Computed values

TiWSn2 in P-1
functional: r²SCAN
volumetric mass density: 9.56 g/cm³
total density of states (TDOS) at E_F: 0.57 per eV per atom